LDA on r2SCAN+rVV10 geometries run on slab model of the orthorhombic Pca21 HfO2 (011) surface (free-standing, 8 cation layers), polar direction c, strained -3% along both in-plane directions, no surface passivation (remark: not checked against measurements; it may have no barrier to the lower form; only metastable) finished: vacuum level at the polarization's positive face minus that at its negative face = -1.25 eV
r2SCAN on r2SCAN+rVV10 geometries run on slab model of the orthorhombic Pca21 Hf0.5Zr0.5O2 (100) surface (free-standing, 8 cation layers), polar axis along c, alternating Hf and Zr planes, 2 H2O adsorbed per 26 Å² surface cell on each side (remark: not checked against measurements; sensitive to the arrangement of H) finished: vacuum level at the polarization's positive face minus that at its negative face = -0.43 eV
PBEsol on r2SCAN+rVV10 geometries run on slab model of the orthorhombic Pca21 ZrO2 (111) surface (free-standing, 6 cation layers), polar c axis, 1×2 supercell, 2 OH⁻ adsorbed on the positive surface and as many H⁺ on the negative surface per 92 Å² cell (remark: not checked against measurements; sensitive to the arrangement of H) finished: vacuum level at the polarization's positive face minus that at its negative face = 0.23 eV